DFT results

diamond cubic Si, substitutional carbon dopant complexed with a substitutional bismuth dopant (CSi–BiSi), charge 0, spin 1/2, about C3v symmetry, nucleus: Si with 4 Si at 2.35 to 2.36 Å, 5.6 Å from the atom with the most spin, mean of 3 alike / DD-PBE0 on HSE06 geometries (remark: the isotropic part lacks core polarization) / isotropic part of the ²⁹Si hyperfine tensor: -18.0 MHz / ²⁹Si dipolar hyperfine coupling T (A∥ = a<sub>iso</sub> + 2T): -0.69 MHz
alpha-quartz SiO<sub>2</sub>, vacancy on the silicon sublattice complexed with oxygen-site sulfur (VSi–SO), charge +1, spin 1/2, about C1 symmetry, nucleus: Si with 4 O at 1.59 to 1.64 Å, 2.99 Å from the atom with the most spin / HSE06 (remark: this charge is never the stable one; the isotropic part lacks core polarization) / isotropic part of the ²⁹Si hyperfine tensor: 14.9 MHz / ²⁹Si dipolar hyperfine coupling T (A∥ = a<sub>iso</sub> + 2T): -1.54 MHz
3C-SiC in F-43m, Co on Si's site, 3C polytype, charge -2, spin 3/2, about Td symmetry, nucleus: Si with 4 C at 1.82 to 1.90 Å, 3.07 Å from the atom with the most spin, mean of 12 alike / HSE06 (remark: the isotropic part lacks core polarization) / isotropic part of the ²⁹Si hyperfine tensor: -2.22 MHz / ²⁹Si dipolar hyperfine coupling T (A∥ = a<sub>iso</sub> + 2T): -0.34 MHz
hafnon (HfSiO<sub>4</sub>), hafnium-site iron (FeHf), charge +1, spin 7/2, about C1 symmetry, nucleus: Si with 4 O at 1.60 to 1.66 Å, 3.32 Å from the atom with the most spin / HSE06 (remark: the isotropic part lacks core polarization) / isotropic part of the ²⁹Si hyperfine tensor: 5.60 MHz / ²⁹Si dipolar hyperfine coupling T (A∥ = a<sub>iso</sub> + 2T): -0.32 MHz